diffusion of the pair of substitutional Sn and a vacancy on Si sites along the coincidence interface of tetragonal MoSi2(110) with Ti-terminated TiN(111), 4:9 heterointerface supercell, azimuthal angle 0.1°, misfit strain of 0.9% and 0.6% accommodated in TiN
functional: DFT (r2SCAN)
remark: this method missed its lab check; an idealized interface; may be too low, as the bulk's cell is small
migration barrier in the easiest direction minus the bulk's, plus the segregation energy: -0.02 eV